Computed values

TiVMoPt (F-43m, no. 216) by r2SCAN => D(E_F) 1.16 per eV per atom
Rb3MgPa3S8 (R-3m, no. 166) by r2SCAN+rVV10 => D(E_F) 0.50 per eV per atom